With HSE06, we obtain for a (100) slab of PtTa in Pmma (11.5 Å thin film) (remark: doubtful: it includes the strain energy of another functional's geometry) a surface energy of 2.5 J m-2.

Calculations on a (100) slab of Al2Ga3InN6 in C2 (4.8 Å thin film) with r2SCAN+D3(BJ) (remark: doubtful: it includes the strain energy of another functional's geometry) yield a surface energy of 2.4 J m-2.

With N12, we obtain for a (001) slab of CoGe2Ho in Cmcm (4.1 Å thin film) (remark: doubtful: it includes the strain energy of another functional's geometry) a surface energy of 1.2 J m-2.

Calculations on a (010) slab of CuRh5 in C2/m (3.8 Å thin film) with PBEsol yield a surface energy of 2.6 J m-2.

With rev-vdW-DF2, we obtain for a (100) slab of HfPd2Pt in I4/mmm (7.9 Å thin film) (remark: doubtful: it includes the strain energy of another functional's geometry) a surface energy of 2.3 J m-2.

Calculations on a (010) slab of O4TiV in P2_1/m (5.5 Å thin film) with PBEsol yield a surface energy of 0.3 J m-2.

Calculations on a (101) slab of BaFe2Si2 in I4/mmm (11.4 Å thin film) with LDA (VWN) (remark: doubtful: it includes the strain energy of another functional's geometry) yield a surface energy of 1.9 J m-2.

Calculations on the (110) surface of Ba3Au in Cmcm (12.6 Å film) with PBEsol yield a surface energy of 0.5 J m-2.

With HSE06, we obtain for a (001) slab of IrO4Sc in P2_1/c (3.5 Å thin film) (remark: doubtful: it includes the strain energy of another functional's geometry) a surface energy of 0.8 J m-2.

With vdW-DF2, we obtain for a (110) slab of PbSr3Te4 in P4/mmm (9.8 Å thin film) (remark: doubtful: it includes the strain energy of another functional's geometry) a surface energy of 0.3 J m-2.

With EAM (force field), we obtain for a (100) slab of CoPtW2 in I4/mmm (7.5 Å thin film) a surface energy of 2.4 J m-2.

Calculations on a (010) slab of strontium titanium oxide in P2_1/m (5.8 Å thin film) with r2SCAN yield a surface energy of 0.9 J m-2.

With PBEsol, we obtain for a (110) slab of BaIr4La8 in C2/m (4.1 Å thin film) a surface energy of 0.9 J m-2.

With HSE06, we obtain for a (110) slab of SSe2Sn2Te in Imm2 (10.9 Å thin film) (remark: doubtful: it includes the strain energy of another functional's geometry) a surface energy of 0.2 J m-2.

Calculations on the (11-20) surface of Co2BiO6 in P-31m (7.3 Å film) with LDA (remark: doubtful: it includes the strain energy of another functional's geometry) yield a surface energy of 1.8 J m-2.

Calculations on a (10-10) slab of cobalt(II) antimonate in P-31m (9.0 Å thin film) with PBEsol+SOC (remark: not the ground state; doubtful: it includes the strain energy of another functional's geometry) yield a surface energy of 2.2 J m-2.